{"compound": "an O vacancy near the interface of amorphous Al2O3 on β-Ga2O3(-201)", "system": "0.8 Å into the β-Ga2O3 from interface 2, at a site bonded to 3 Ga", "method": "HSE06", "remark": "one site in one model; shallow levels aren't counted; includes a wider rearrangement of the stack", "stable charge with the Fermi level at the VBM of β-Ga2O3 [e]": 2, "stable charge with the Fermi level at the CBM of β-Ga2O3 [e]": 0.00}